Simulation summary

| crystal | space group | case | theory | remark | result |
|---|---|---|---|---|---|
| InNbHf | I4mm, tetragonal | - | HSE06 | - | electronic density of states near the Fermi level (within about 0.2 eV) 0.784 states/eV per atom; average Fermi velocity 2.746 10⁵ m/s |
| Nb2Ru | I4/mmm | - | OFR2 | - | electronic density of states near the Fermi level (within about 0.2 eV) 0.931 states/eV per atom; average Fermi velocity 3.956 10⁵ m/s |
| Cu₂CaSi(112̄0) surface | R3̄m, rhombohedral | 4.1 Å film | r²SCAN | - | electronic density of states near the Fermi level (within about 0.2 eV) 0.292 states/eV per atom |
| Ru₂Cr | C2/m, monoclinic | - | LDA | - | electronic density of states near the Fermi level (within about 0.2 eV) 1.028 states/eV per atom |
| Pt₂MnZr(1 0 0) surface | I4/mmm, tetragonal | 12.0 Å film | mBEEF | - | electronic density of states near the Fermi level (within about 0.2 eV) 0.612 states/eV per atom; spin polarisation of the electronic states near the Fermi level -22.53 %; maximum spin magnetic moment on a single atom 4.402 Bohr magnetons |
| Al₃IrHf₂(101̄0) surface | P6₃/mmc, hexagonal | 4.5 Å film | N12 | - | electronic density of states near the Fermi level (within about 0.2 eV) 1.143 states/eV per atom |
| Mg3La3IrPd2 | P-62m | (10-10) surface, 13.0 Å film | v2-sregTM | - | electronic density of states near the Fermi level (within about 0.2 eV) 0.772 states/eV per atom |
| BiNi₂S | Pmma, orthorhombic | - | LDA | - | electronic density of states near the Fermi level (within about 0.2 eV) 0.587 states/eV per atom |
| CrAuTe₂ | R3̄m, rhombohedral | - | PBEsol+SOC | - | electronic density of states near the Fermi level (within about 0.2 eV) 0.191 states/eV per atom; maximum spin magnetic moment on a single atom 3.043 Bohr magnetons; maximum absolute m_orb over all atomic sites 0.058 Bohr magnetons |
| Cu₉Ag(1 1 0) surface | P4/mmm, tetragonal | 5.5 Å film | r²SCAN | doubtful | electronic density of states near the Fermi level (within about 0.2 eV) 0.294 states/eV per atom |
| GaFeSc₄ | - | film, in (010) orientation,, about 12 Å thick (on the ordered crystal's own axes), with Mg for the outermost Sc | HSE06 | - | electronic density of states near the Fermi level (within about 0.2 eV) 0.679 states/eV per atom |
| FeB-type LaSi | Pnma | (001) surface, 6.0 Å film | r²SCAN | - | electronic density of states near the Fermi level (within about 0.2 eV) 0.805 states/eV per atom |
| ZnAuSrSi₂(1 0 0) surface | I4̄m2, tetragonal | 8.5 Å film | N12 | - | electronic density of states near the Fermi level (within about 0.2 eV) 0.358 states/eV per atom |
| AgAuMgBa(112̄0) surface | R3m, rhombohedral | 9.5 Å film | optB86b-vdW | - | electronic density of states near the Fermi level (within about 0.2 eV) 0.546 states/eV per atom |
| SnAu₉(0 1 0) surface | C2/m, monoclinic | 6.2 Å film | HSE06 | - | electronic density of states near the Fermi level (within about 0.2 eV) 0.265 states/eV per atom |
| In₂ZnPd₂ | - | film, in (100) orientation,, about 10 Å thick (on the ordered crystal's own axes), with Sn for the outermost In | r²SCAN | - | electronic density of states near the Fermi level (within about 0.2 eV) 0.312 states/eV per atom |
| MgZnIn | - | (11-20) film, about 9 Å thick, with Sn for the outermost In | PBEsol | - | electronic density of states near the Fermi level (within about 0.2 eV) 0.515 states/eV per atom |
| PtAu5 | Cmmm | (010) surface, 17.9 Å film | HSE03 | doubtful: the k-mesh, or the interpolation on it, may be too coarse | electronic density of states near the Fermi level (within about 0.2 eV) 0.241 states/eV per atom |
| Zr₅C₄(101̄1) surface | R3̄m, rhombohedral | 5.7 Å film | HSE06 | - | electronic density of states near the Fermi level (within about 0.2 eV) 0.470 states/eV per atom |
| MoRu6 | - | (001) film, about 12 Å thick ({210} on the underlying cubic axes) | LDA | - | electronic density of states near the Fermi level (within about 0.2 eV) 1.165 states/eV per atom |
| TiSi2-type titanium digermanide(1 1 0) surface | - | 6.5 Å film | HSE12 | - | electronic density of states near the Fermi level (within about 0.2 eV) 0.334 states/eV per atom |
| AlMo(1 0 0) surface | P4/nmm, tetragonal | 9.6 Å film | HSE06 | - | electronic density of states near the Fermi level (within about 0.2 eV) 0.491 states/eV per atom |
| MnFe2Ge | F-43m | (110) surface, 7.9 Å film | r²SCAN | - | electronic density of states near the Fermi level (within about 0.2 eV) 0.524 states/eV per atom; spin polarisation of the electronic states near the Fermi level -20.38 %; maximum spin magnetic moment on a single atom 3.973 Bohr magnetons |
| AuSrP | - | film, in (100) orientation,, about 8 Å thick (on the ordered crystal's own axes), with Cu for the outermost Au | r²SCAN | - | electronic density of states near the Fermi level (within about 0.2 eV) 0.290 states/eV per atom |
| SnCu₂Au₂Sb | I4mm, tetragonal | - | r²SCAN+D3(BJ)-ATM+SOC | - | electronic density of states near the Fermi level (within about 0.2 eV) 0.290 states/eV per atom |
| NiCo₂Fe(112̄0) surface | R3m, rhombohedral | 3.7 Å film | r²SCAN | - | electronic density of states near the Fermi level (within about 0.2 eV) 0.830 states/eV per atom; spin polarisation of the electronic states near the Fermi level -65.10 %; maximum spin magnetic moment on a single atom 3.206 Bohr magnetons |
| Al₃AuSc₂(101̄0) surface | P6₃/mmc, hexagonal | 4.6 Å film | BEEF-vdW | - | electronic density of states near the Fermi level (within about 0.2 eV) 1.089 states/eV per atom |
| Ti2Co | - | (001) film, about 10 Å thick ({100} on the underlying cubic axes), with Zr for the outermost Ti | HSE06 | - | electronic density of states near the Fermi level (within about 0.2 eV) 0.517 states/eV per atom; spin polarisation of the electronic states near the Fermi level 14.49 %; maximum spin magnetic moment on a single atom 1.639 Bohr magnetons |
| Ni₂PtFe₆(1 0 0) surface | C2/m, monoclinic | 10.5 Å film | PBEsol | - | electronic density of states near the Fermi level (within about 0.2 eV) 0.898 states/eV per atom; spin polarisation of the electronic states near the Fermi level -53.98 %; maximum spin magnetic moment on a single atom 3.046 Bohr magnetons |
| CuAgCo(1 0 0) surface | C2/m, monoclinic | 11.9 Å film | HSEsol | - | electronic density of states near the Fermi level (within about 0.2 eV) 0.245 states/eV per atom; spin polarisation of the electronic states near the Fermi level -16.38 % |
| Sr3PdSn3Bi2 | P-62m | (10-10) surface, 21.2 Å film | HSE06 | - | electronic density of states near the Fermi level (within about 0.2 eV) 0.328 states/eV per atom |
| BiCa₂As(1 1 0) surface | P4/mmm, tetragonal | 10.0 Å film | PBEsol | doubtful | electronic density of states near the Fermi level (within about 0.2 eV) 0.800 states/eV per atom |